Computed values

C14H10O2 (space group P-1) by r²SCAN+rVV10 shifted to the HSE06 gap → static refractive index n(0) 1.88, clamped-ion dielectric permittivity ε(∞) 3.54, refractive index at a wavelength of 589 nm 1.97, long-wavelength birefringence 0.579, birefringence at 589 nm 0.684, Abbe number Vd 12
CsCuPaTe3 (space group Cmcm) by r²SCAN+rVV10 shifted to the HSE06 gap → static refractive index n(0) 2.55, clamped-ion dielectric permittivity ε(∞) 6.50, refractive index at a wavelength of 589 nm 2.73, long-wavelength birefringence 0.267, birefringence at 589 nm 0.333, threshold energy for direct absorption of 1 per micrometer 1.89 eV
ordered CuIn₀.₅Al₀.₅Te₂ (space group I-42m) by r²SCAN+rVV10 shifted to the HSE06 gap → static refractive index n(0) 3.01, clamped-ion dielectric permittivity ε(∞) 9.04, refractive index at a wavelength of 589 nm 3.47, long-wavelength birefringence 0.077, birefringence at 589 nm 0.095, threshold energy for direct absorption of 1 per micrometer 1.25 eV
NaTlReBr₆ (space group P-31c) by r²SCAN+rVV10 shifted to the HSE06 gap → static refractive index n(0) 2.08, clamped-ion dielectric permittivity ε(∞) 4.35, refractive index at a wavelength of 589 nm 2.25, long-wavelength birefringence 0.019, birefringence at 589 nm 0.041, threshold energy for direct absorption of 1 per micrometer 2.49 eV